zincblende BeSe [F-43m, no. 216] by MACE-MPA-0 (machine-learned potential) -> cell volume per atom 17.8 Å³ per atom